Calculated properties

Formula	Space group	System	Functional	Result	expt.
Br₂NY₂	No. 166	-	rev-vdW-DF2	density 5.25 g/cc; energy relative to competing phases -47 meV/atom; DOS at the Fermi level 0.29 per eV per atom	-
RhTlGe (rhodium thallium germanide)	No. 129	spin polarization neglected	r2SCAN+rVV10	density 9.32 g/cc; cohesive energy 4.28 eV/atom; DOS at the Fermi level 0.30 per eV per atom	-
Br₃O₃ScY₂	No. 12	-	r2SCAN	density 4.59 g/cc; cohesive energy 5.90 eV/atom	-
intermetallic Hf₂ReOs	No. 225	-	r2SCAN	density 17.72 g/cc; energy relative to competing phases 8 meV/atom; cohesive energy 7.66 eV/atom; DOS at the Fermi level 0.77 per eV per atom	-
ZnInGaS₄ (zinc indium gallium sulfide)	No. 82	-	r2SCAN+rVV10	density 4.08 g/cc; cohesive energy 3.66 eV/atom	-
CaPd₆Sb (calcium palladium antimonide)	No. 225	-	r2SCAN	density 10.10 g/cc; energy relative to competing phases 10 meV/atom; cohesive energy 4.15 eV/atom; DOS at the Fermi level 0.29 per eV per atom	-
NpCu₂Si₂ (neptunium copper silicide)	No. 139	-	r2SCAN	density 8.79 g/cc; energy relative to competing phases -140 meV/atom; cohesive energy 4.80 eV/atom; DOS at the Fermi level 0.35 per eV per atom	-
Ba₂PdH (barium palladium hydride)	No. 166	-	PBEsol	density 5.58 g/cc; DOS at the Fermi level 0.59 per eV per atom	-
Pb2PdF6	C2/m	-	r2SCAN	density 7.06 g/cc; energy relative to competing phases 22 meV/atom; cohesive energy 3.83 eV/atom	-
Po₃ScTe₃Zr₂	No. 162	-	r2SCAN+rVV10	density 7.15 g/cc; energy relative to competing phases 31 meV/atom; cohesive energy 4.40 eV/atom; DOS at the Fermi level 0.26 per eV per atom	-
gamma-tricalcium orthophosphate	-	-	r2SCAN+rVV10	density 3.52 g/cc; energy relative to competing phases -29 meV/atom; cohesive energy 6.00 eV/atom	density = 3.447 g/cm³ (γ (tuite), polycrystal, natural mineral, X-ray density for ideal composition, synchrotron X-ray diffraction); Ca3(PO4)2 (phase not stated): cohesive energy = 7278 kJ/mol, or 5.8024 eV per atom (298.15 K, enthalpy of atomisation at 298 K)
Pd2ZrAl	R-3m	-	r2SCAN	density 8.12 g/cc; energy relative to competing phases 20 meV/atom; cohesive energy 5.20 eV/atom; DOS at the Fermi level 0.50 per eV per atom	-
Cs3Li2Tl5O10	P3m1	-	r2SCAN	density 8.17 g/cc; energy relative to competing phases 53 meV/atom; cohesive energy 3.30 eV/atom	-
Ga₂PSb	No. 122	-	r2SCAN+rVV10	density 5.09 g/cc; energy relative to competing phases 34 meV/atom; cohesive energy 3.43 eV/atom	-
burnt lime (CaO)	-	-	r2SCAN+rVV10	density 3.41 g/cc; energy relative to competing phases -976 meV/atom; cohesive energy 5.81 eV/atom	density = 3.32 g/cm³ (293 K, approximate), cohesive energy = 254 kcal/mol (six-coordinate structure)
La₃V₂N₆ (lanthanum vanadium nitride)	No. 139	-	r2SCAN	density 6.58 g/cc; energy relative to competing phases -140 meV/atom; cohesive energy 6.07 eV/atom; DOS at the Fermi level 0.25 per eV per atom	-
Ag₁₁Sb (silver antimonide)	No. 164	-	r2SCAN	density 10.07 g/cc; cohesive energy 2.81 eV/atom; DOS at the Fermi level 0.29 per eV per atom	-
Tl₂Pb₅Bi₂Te₁₀ (thallium lead bismuth telluride)	No. 166	-	r2SCAN	density 7.89 g/cc; energy relative to competing phases 49 meV/atom; cohesive energy 2.76 eV/atom; DOS at the Fermi level 0.56 per eV per atom	-
MgNaO₄Sb	No. 7	-	r2SCAN	density 4.19 g/cc; energy relative to competing phases 62 meV/atom; cohesive energy 4.45 eV/atom	-
MgCu₄As₂ (magnesium copper arsenide)	No. 166	-	r2SCAN	density 6.88 g/cc; energy relative to competing phases 67 meV/atom; cohesive energy 3.42 eV/atom; DOS at the Fermi level 0.21 per eV per atom	-
KNa₃FeH₆ (potassium sodium iron hydride)	No. 166	-	r2SCAN	density 1.81 g/cc; energy relative to competing phases 38 meV/atom; cohesive energy 2.27 eV/atom	-
Rb2Sn2O3	C2/m	-	r2SCAN	density 4.65 g/cc; cohesive energy 3.93 eV/atom	-
CoAuO₂ (cobalt gold oxide)	No. 166	-	r2SCAN	density 10.92 g/cc; energy relative to competing phases -69 meV/atom; cohesive energy 4.38 eV/atom	-
LaTh₂Se₄ (lanthanum thorium selenide)	No. 65	-	r2SCAN	density 7.37 g/cc; energy relative to competing phases 75 meV/atom; cohesive energy 5.67 eV/atom; DOS at the Fermi level 0.52 per eV per atom	-